Computed values

crystal  symmetry  system  measured  functional  remark  result
Pb2TiSnO6  Amm2, #38  -  -  GGA-PBEsol  -  formation energy -1.95 eV/atom
HgMgSe2  P3m1, #156  at 1 GPa  -  GGA-PBE  -  lowest ω_opt(Γ) (< 0 if imaginary) 32.29 cm⁻¹
SrZrFe4  F-43m, #216  spins ferromagnetic  -  GGA-PBE  doubtful  average DOS within approximately ±0.2 eV of the Fermi level 1.185 states/eV per atom; degree of spin polarisation around E_F -31.54 %
TiWGe2Si2  C2, #5  -  -  r²SCAN  -  atomic volume 14.6 Å³/atom
Bi2CrO5  Cmc2_1, #36  -  -  PBE+U  -  maximum local spin moment 2.070 μ_B
GeTiO4  Pmmm, #47  -  -  rigid-ion Morse (force field)  -  atomic volume 9.9 Å³/atom
InGaAlP3  Cm, #8  -1.6% biaxial strain in the (100) plane  -  GGA-PBEsol  -  atomic volume 21.4 Å³/atom
Ga2AlPAs2  Imm2, #44  -  -  r²SCAN  -  electron effective mass m* 0.12 mₑ
TaNb3P4  C2/m  -  -  LAK  doubtful: it includes the strain energy of another functional's geometry  formation energy -0.60 eV/atom
KLuSeTe  Pmm2, #25  -  -  GGA-PBE  doubtful  hole effective mass m_h* harmonically averaged over directions 0.889 mₑ
PbGe2Si5  R3m, #160  -  -  LDA  -  formation energy 0.15 eV/atom
WMo3S6Se2  Pm, #6  +0.5% uniaxial strain along [010]  -  PET-OMat-S+D3(BJ) (machine-learned potential)  -  energy difference ΔE with respect to the unstrained lattice 0.276 meV/atom; σ_uniaxial (tensile > 0) 0.944 GPa
C  Fd-3m, #227  -  band gap = 5.47 eV (diamond, undoped)  PBE0  -  theoretical E_g 6.04 eV
In2GaAl2P5  R3m, #160  +3.6% uniaxial strain along [1-100], other dimensions held  -  GGA-PBEsol  doubtful  static dielectric constant κ 12.9
Sr2TiIrS6  I4/m, #87  at 1.5 GPa  -  GGA-PBE  -  average DOS within approximately ±0.2 eV of the Fermi level 0.424 states/eV per atom
CuSn3O4  P4mm  +2% biaxial strain in the (001) plane  -  r2SCAN+rVV10  -  average DOS within approximately ±0.2 eV of the Fermi level 0.213 states/eV per atom; energy difference ΔE with respect to the unstrained lattice 8.413 meV/atom; avg. in-plane stress (+ = tension) 4.120 GPa